Computed values

r2SCAN molecular dynamics predicts that the recoil ejection of In from the surface of bare bixbyite In2O3(111) (T = 0 K, cell area A = 1.78 nm², E_recoil = 15.89 eV, outward and ⊥ surface, In bound to 5 substrate O atoms, height −0.87 Å relative to the topmost atom, single trajectory) has a restoring force F acting on the recoiling In atom at 10.04 fs of 2.87 eV/Å, a restoring force F acting on the recoiling In atom at 21.08 fs of 3.94 eV/Å, a restoring force F acting on the recoiling In atom at 33.02 fs of 4.72 eV/Å, a restoring force F acting on the recoiling In atom at 44.04 fs of 4.42 eV/Å, a restoring force F acting on the recoiling In atom at 58.98 fs of 2.95 eV/Å and a restoring force F acting on the recoiling In atom at 72.82 fs of 1.58 eV/Å.